DFT results

* Al4N2AsP (Cc): DFT-r2SCAN energy relative to the composition-weighted average of Al₂NP and Al₂NAs in their Pmn21 forms 3.385 meV atom⁻¹